SnSiO4 (space group Cmmm) | HSE06 hybrid DFT | calculated smallest direct gap 3.737 eV